{"compound": "ordered Mg0.5Zn0.5O", "space_group": "I-42d, tetragonal", "system": "biaxially strained by +1.5% in the (001) plane", "method": "rigid-ion Morse (force field)", "energy relative to the unstrained structure [meV atom⁻¹]": 1.006, "mean in-plane normal stress in the tension-positive convention [GPa]": 0.862}